- hexagonal K₂HfO₃ (P6₃/mcm): r2SCAN+rVV10 crystal density 5.33 g cm⁻³, ΔE vs. competing phases 100 meV/atom, energy of cohesion 5.52 eV atom⁻¹
- trigonal AcGaSiH (P3m1): r2SCAN crystal density 7.13 g cm⁻³, ΔE vs. competing phases 63 meV/atom, energy of cohesion 3.88 eV atom⁻¹, total DOS at the Fermi energy 0.39 per eV per atom
- Rb2PdC2 (P-3m1): r2SCAN+rVV10 crystal density 3.87 g cm⁻³, ΔE vs. competing phases 6 meV/atom, energy of cohesion 4.32 eV atom⁻¹
- β-AuSe: r2SCAN+rVV10 crystal density 9.78 g cm⁻³, ΔE vs. competing phases -55 meV/atom, energy of cohesion 3.35 eV atom⁻¹